| Crystal | System | Method | Result |
|---|---|---|---|
| initially bare Al(111), then modified (added O: 14.5 per nm²) | recoil ejection of O from the surface, kick along the outward normal to the O atom, which has 3 O-Al bonds to the surface and is outermost, 0.83 nm² cell at 0 K, one trajectory after a recoil of 11.43 eV | r2SCAN molecular dynamics | local moment μ_O (within atomic spheres, t = 4.69 fs) 0.00 μ_B; local moment μ_O (within atomic spheres, t = 10.04 fs) 0.00 μ_B; local moment μ_O (within atomic spheres, t = 15.58 fs) 0.58 μ_B; local moment μ_O (within atomic spheres, t = 24.03 fs) 1.02 μ_B; local moment μ_O (within atomic spheres, t = 34.04 fs) 1.18 μ_B; local moment μ_O (within atomic spheres, t = 43.59 fs) 1.28 μ_B |
| fluorinated wurtzite ZnO(0001), with 5.6 bridging F per nm² | recoil ejection of O from the surface, 8.959 eV primary knock-on atom O, 1.69 Å deeper than the outermost atom, 4 O–Zn bonds to the slab, directed along the normal toward vacuum, 1.08 nm² cell, 0 K, one simulation | r2SCAN molecular dynamics | local moment μ_O (within atomic spheres, t = 5.26 fs) 0.00 μ_B; local moment μ_O (within atomic spheres, t = 10.82 fs) 0.00 μ_B; local moment μ_O (within atomic spheres, t = 15.9 fs) 0.00 μ_B; local moment μ_O (within atomic spheres, t = 23.02 fs) 0.48 μ_B; local moment μ_O (within atomic spheres, t = 32.09 fs) 0.57 μ_B; local moment μ_O (within atomic spheres, t = 43.14 fs) 1.25 μ_B |